DFT results

the reaction Zn(C2H5)(acac)* → Zn(C2H5)* + acac* on Ru(0001), acac: acetylacetonate by rev-vdW-DF2 -> Zn-O distance in the transition state (breaking bond) 2.25 Å, magnitude of the transition state's imaginary frequency (rigid slab) 34 cm-1, net Bader charge on the adsorbate in the transition state -0.47 e, zero-point correction to the forward barrier 0.00 eV